Computed values

Compound, Symmetry, Method, V/N [A^3/atom]
MgV3O7, Pnma, r2SCAN+U, 12.0